{"formula": "gas-phase dissociation Me2C=CH2⁺ → CH3CCH2 + CH3⁺", "case": "parent molecule: isobutene", "xc": "ωB97M-V//ωB97X-D3(BJ)", "remark": "not checked against measurements", "D(0 K) [eV]": 5.05}
{"formula": "gas-phase dissociation IrMeCl3⁻ → IrMeCl2⁻ + Cl", "xc": "ωB97M-V//ωB97X-D3(BJ)", "remark": "not checked against measurements; a ground state's spin is unsure", "D(0 K) [eV]": 2.99}
{"formula": "gas-phase dissociation SnH2(thf)⁺ (in loosely held pieces) → SnH2 + THF⁺", "case": "thf: tetrahydrofuran", "xc": "ωB97M-V//ωB97X-D3(BJ)", "remark": "not checked against measurements", "D(0 K) [eV]": 3.25}
{"formula": "the gas-phase dissociation InCl3(NHMe2)⁺ (in loosely held pieces) → InCl3 + HNMe2⁺", "xc": "ωB97M-V//ωB97X-D3(BJ)", "remark": "not checked against measurements", "D(0 K) [eV]": 0.49}
{"formula": "BH2⁺ formation via neutral loss of CO from BH2(CO)⁺ in the gas phase", "xc": "ωB97M-V//ωB97X-D3(BJ)", "remark": "not checked against measurements", "D(0 K) [eV]": 1.85}
{"formula": "the gas-phase dissociation SeH(SMe)⁺ → SeH + SMe⁺", "xc": "ωB97M-V//ωB97X-D3(BJ)", "remark": "not checked against measurements", "D(0 K) [eV]": 3.18}
{"formula": "gas-phase dissociation IrCp(CO)(N2)⁺ → IrCp(CO)⁺ + N2", "xc": "ωB97M-V//ωB97X-D3(BJ)", "remark": "not checked against measurements", "D(0 K) [eV]": 1.21}
{"formula": "the gas-phase dissociation CoOCl⁻ → CoCl + O⁻", "xc": "ωB97M-V//ωB97X-D3(BJ)", "remark": "not checked against measurements; unsure, as CCSD(T) disagrees", "D(0 K) [eV]": 5.33}
{"formula": "gas-phase unimolecular decomposition of the GaH2(OH2) cation to GaH(OH2) + H⁺", "xc": "ωB97M-V//ωB97X-D3(BJ)", "remark": "not checked against measurements", "D(0 K) [eV]": 9.44}
{"formula": "gas-phase dissociation PCl2(OSiMe3)⁺ → PCl(OSiMe3)⁺ + Cl", "xc": "ωB97M-V//ωB97X-D3(BJ)", "remark": "not checked against measurements", "D(0 K) [eV]": 1.70}
{"formula": "the gas-phase dissociation Zr(OEt)2⁻ → Zr(OEt) + OEt⁻", "xc": "ωB97M-V//ωB97X-D3(BJ)", "remark": "not checked against measurements", "D(0 K) [eV]": 3.91}
{"formula": "gas-phase dissociation SiEtCl2⁺ → SiCl2 + C2H5⁺", "xc": "ωB97M-V//ωB97X-D3(BJ)", "remark": "not checked against measurements", "D(0 K) [eV]": 2.72}
{"formula": "gas-phase dissociation CuCl(OH2)⁻ (in loosely held pieces) → Cu(OH2)⁻ (as loosely held pieces) + Cl", "xc": "ωB97M-V//ωB97X-D3(BJ)", "remark": "not checked against measurements", "D(0 K) [eV]": 3.98}
{"formula": "gas-phase dissociation HfH(iPr)3⁺ (rearranged) → Hf(iPr)3⁺ (rearranged) + H", "xc": "ωB97M-V//ωB97X-D3(BJ)", "remark": "not checked against measurements", "D(0 K) [eV]": 1.19}
{"formula": "the gas-phase dissociation IrHF3⁻ → IrHF2 + F⁻", "xc": "ωB97M-V//ωB97X-D3(BJ)", "remark": "not checked against measurements", "D(0 K) [eV]": 3.27}
{"formula": "gas-phase dissociation Ni(EtCp)(OH)⁻ → Ni(OH) + EtCp⁻", "xc": "ωB97M-V//ωB97X-D3(BJ)", "remark": "not checked against measurements; the double hybrid and the other functionals disagree", "D(0 K) [eV]": 2.77}
{"formula": "gas-phase dissociation IrCp(PH3)⁺ → IrCp + PH3⁺", "xc": "ωB97M-V//ωB97X-D3(BJ)", "remark": "not checked against measurements", "D(0 K) [eV]": 5.98}
{"formula": "gas-phase unimolecular decomposition of the WO2H cation to WO2 + H⁺", "xc": "ωB97M-V//ωB97X-D3(BJ)", "remark": "not checked against measurements; spin-contaminated", "D(0 K) [eV]": 7.69}
{"formula": "gas-phase dissociation BF3(OMe2)⁺ (in loosely held pieces) → BF2(OMe2) + F⁺", "xc": "ωB97M-V//ωB97X-D3(BJ)", "remark": "not checked against measurements", "D(0 K) [eV]": 14.74}
{"formula": "fragmentation of gaseous CFCl2I⁺ to CFClI⁺ and a neutral Cl atom", "xc": "ωB97M-V//ωB97X-D3(BJ)", "remark": "not checked against measurements", "D(0 K) [eV]": 1.16}
{"formula": "SiF2(NCO)⁻(g) → SiF(NCO)⁻(g) + F(g)", "xc": "ωB97M-V//ωB97X-D3(BJ)", "remark": "not checked against measurements", "D(0 K) [eV]": 6.47}
{"formula": "gas-phase dissociation SiF3(OEt)⁻ → SiF3⁻ + OEt", "xc": "ωB97M-V//ωB97X-D3(BJ)", "remark": "not checked against measurements; a structure keeps a stray imaginary mode; the ion is at best metastable; a dipole-bound anion wouldn't show in this basis", "D(0 K) [eV]": 2.07}
{"formula": "gas-phase dissociation Mo(allyl)(CO)⁻ → Mo(CO) + allyl⁻", "xc": "ωB97M-V//ωB97X-D3(BJ)", "remark": "not checked against measurements; a ground state's spin is unsure", "D(0 K) [eV]": 3.26}
{"formula": "gas-phase reaction Mo(C6H6)(CO)⁻ → Mo(CO)⁻ + C6H6", "xc": "ωB97M-V//ωB97X-D3(BJ)", "remark": "not checked against measurements; the double hybrid and the other functionals disagree; a ground state's spin is unsure; spin-contaminated", "D(0 K) [eV]": 2.41}